{"compound": "Cl-terminated Ge(001)-(2×1) except at the reaction site", "system": "reaction GeCl2(g) → GeCl2* (addition to dangling bonds; the Ge atom bridges the two sites) at the two atoms of one dimer (bare Ge and bare Ge), surface supercell of 2.56 nm²", "method": "r2SCAN+rVV10", "remark": "not checked against measurements", "reaction energy ΔE, separated reactants → product [eV]": -1.23}
{"compound": "hydroxylated monoclinic HfO2(-111), with 2.3 terminal OH and 2.3 bridging OH per nm²", "system": "reaction O-H* + O-ZrCl3* → (O)2ZrCl2* + HCl (later ligand exchange; following O-H* + ZrCl4 → O-ZrCl3* + HCl; the grafted Zr is bonded to two O and one OH of the surface), 1.31 nm² cell", "method": "HSE06-D3(BJ)//r2SCAN+rVV10", "remark": "not checked against measurements", "ΔE_rxn (to separated products) [eV]": 2.15, "reaction energy to the separated products, at the best site found [eV]": 2.05, "energy of reaction to the adsorbed products, without desorption [eV]": 1.53, "energy change on desorption of the product molecule (adsorbed → gas) [eV]": 0.62}
{"compound": "reaction Ni(CH2CHCH2)* → Ni* + CH2CHCH2* on Ni/Si-terminated NiSi(010) (axes b < a < c)", "method": "optB88-vdW//rev-vdW-DF2", "remark": "this method puts whole depositions too far uphill", "reaction energy for separately adsorbed reactants and products [eV]": 0.00}
{"compound": "surface reaction cyclo[CH(O)CHCH2CH2CHCH](ads) → cyclo[CH(O)CHCHCH2CHCH](ads) + H(ads) on Rh(100)", "method": "rev-vdW-DF2", "remark": "not checked against measurements", "reaction energy for separately adsorbed reactants and products [eV]": -0.50}